Simulation summary

Q: What does SOGGA give for monoclinic CeWO4 [C2/c, No. 15]?
A: The magnetic moment is 0.2 μB/atom.

Q: What does r2SCAN give for monoclinic Y3ScGeBiS2 [Pm, No. 6]?
A: The volume is 24 Å³/atom.

Task: estimate the MACE-MPA-0 (machine-learned potential) result for trigonal Ge3Sn4 [P-3m1, No. 164].
Answer: volume 25 Å³/atom

Task: estimate the PET-OMat-S (machine-learned potential) result for hexagonal Nb4Co3 [P6/mmm, No. 191] (remark: without LO-TO splitting).
Answer: highest zone-center phonon 363 cm-1

Task: estimate the r²SCAN+D3(BJ)-ATM result for triclinic C16H4Br4N4 [P-1, No. 2] (remark: doubtful).
Answer: hole mass (harmonic mean over directions) 1.031 m_e

Q: What does HSE06 give for Al6Ge5 [R-3c]?
A: The calculated smallest direct gap is 1.177 eV.

Q: What does LDA give for rhombohedral PbGe3Te4 [R3m, No. 160] (pressurized to 3 GPa)?
A: The onset of strong absorption (10 per μm) is 0.949 eV, the reflectance at 589 nm is 68.10 %, the refractive index at 589 nm is 4.527, the extinction coefficient at 589 nm is 5.120, the refractive index at 193 nm is 1.011 and the extinction coefficient at 193 nm is 1.888.

Q: What does PET-MAD-S 1.6 (machine-learned potential) give for monoclinic Pb6Cd4Se4TeS5 [Pm, No. 6]?
A: The volume is 26 Å³/atom.